Crystal  Case  Method  Remark  Binding energy (positive if bound) relative to interstitial F 5.0 Å into the amorphous InGaZnO4 (Fermi level at the VBM of amorphous InGaZnO4) [eV]  Binding energy (positive if bound) relative to interstitial F 5.0 Å into the amorphous InGaZnO4 (Fermi level at mid-gap of amorphous InGaZnO4) [eV]  Binding energy (positive if bound) relative to interstitial F 5.0 Å into the amorphous InGaZnO4 (Fermi level at the CBM of amorphous InGaZnO4) [eV]
defect complex of an oxygen vacancy and an added fluorine atom near the a-HfO2/a-InGaZnO4 heterointerface  6.3 Å into the amorphous InGaZnO4 from interface 1  DFT (r2SCAN)  one site in one model; a nearby site is lower; a lower state of another sort isn't counted; a lower structure may be missing; not checked against measurements  1.97  1.97  1.97